Calculated properties

r2SCAN predicts that NaMoO3 (space group Pm-3m) has a minimum plasma energy ħω_p over all directions of 5.21 eV, a maximum directional plasma frequency ω$_p$,max of 5.21 eV, a Fermi velocity (RMS average) of 7.60 10⁵ m/s, an electron mean free path–resistivity product λρ_0 of 13.7 10⁻¹⁶ Ω m², a ρλ figure of merit along the optimum axis of 13.7 10⁻¹⁶ Ω m² and a highest ρλ among the transport axes of 13.7 10⁻¹⁶ Ω m².